O8SiSn2Zn2 in C2/m, in the unit cell of Cd2Sn2SiO8 by DFT-PBEsol → calculated band gap 1.4 eV
Ca2Cu2O2S2Zn in I4/mmm, +3% biaxial (100) strain at constant perpendicular cell length by hybrid DFT (HSE06) → calculated band gap 2.1 eV
Al3In2NP4 in R3m by hybrid DFT (HSE06) → calculated band gap 0.5 eV
FrKNaSb in P-3m1, in the unit cell of FrRbNaSb by DFT-PBEsol → calculated band gap 0.3 eV
Ir3Re in P6_3/mmc by HISS → calculated band gap 0.0 eV
Zn5S3Se2 in R3m, -0.75% uniaxial strain along [0001] by mBJ → calculated band gap 3.0 eV
Al3MnRu2 in P4/mmm by hybrid DFT (HSE06) → calculated band gap 0.0 eV
ordered Sn0.6Si0.4 in Imma by DFT-PBEsol → calculated band gap 0.0 eV
CoGePt3Si3 in Pm, -2.4% biaxial (010) strain at constant perpendicular cell length by DFT (r2SCAN) → calculated band gap 0.0 eV
CuPtRhTi in Pmmm by hybrid DFT (HSE06) → calculated band gap 0.0 eV
Na2PtS2 in Immm, -0.8% uniaxial strain along [010] by hybrid DFT (HSE06) → calculated band gap 1.8 eV
CuHg7 in Fmmm by HSE12s → calculated band gap 0.0 eV
GaO6ScW in P-31c by rSCAN → calculated band gap 3.1 eV
O6SrV2 in P-31m by r²SCAN+rVV10 → calculated band gap 2.0 eV
Cu2Se3Si in Cc by M05 → calculated band gap 2.2 eV
PuSi in Pm-3m by HISS → calculated band gap 0.0 eV
Ge in P43212, +1% biaxial strain in the (001) plane by optB88-vdW → calculated band gap 0.4 eV
C12H14N2O2Te4 in P2_1/c by HSE06+D3 → calculated band gap 1.3 eV
C6H10Cl4N4Ni in P-1 by mTASK → calculated band gap 1.6 eV
BaCdPt in P4/nmm by AM05 → calculated band gap 0.0 eV
FeMn3Pt4 in P4/mmm by TASK (remark: not the ground state) → calculated band gap 0.0 eV
CO2 phase III, under uniaxial strain of +2.4% in the [100] direction, other dimensions fixed by DD-r²SCANH → calculated band gap 11.9 eV
As4CdGe2Zn in I-4, +1.6% [001] uniaxial strain by TPSSh → calculated band gap 0.6 eV
CoCs2F6 in Fm-3m by hybrid DFT (HSE06) → calculated band gap 2.1 eV